DFT results

formula  case  functional  remark  log10 of the reaction probability per surface collision at 250 °C
TiN(111) + 1 ML O (next-layer N sites) + 1/3 ML H (on O)  reaction Ru(PhEt)(Et-chd) → Ru(PhEt)* + Et-chd (with further changes of bonds; Ru(PhEt)(Et-chd) = (1-ethyl-1,4-cyclohexadiene)(ethylbenzene)ruthenium), 0.93 nm² cell, gas at 10 Pa  transition-state theory on optB88-vdW//r²SCAN+rVV10  r2SCAN+rVV10 missed its lab check on sticking probabilities; from a constrained structure, not a true saddle; with estimated vibrations  -6.6